Computed values

compound & symmetry & functional & result \\
\hline
Pd5Ag4Au & P4/mmm & r2SCAN meta-GGA & E_form -0.07 eV/atom \\
Y3Ni2Ge2 & Immm & r2SCAN meta-GGA & resistivity–mean free path product along the worst axis 46.1 ×10⁻¹⁶ Ω m² \\
Pd5AuIn6 & Cmmm & r2SCAN meta-GGA & hyperbolic bandwidth 0.00 eV; average interband ε₂ between 800 and 2500 nm 12 \\
Tl4UO5 & I4/m & r2SCAN meta-GGA & C11 57.7 GPa; C12 17.5 GPa; C13 38.7 GPa; C33 97.2 GPa; C44 26.3 GPa; C66 13.0 GPa \\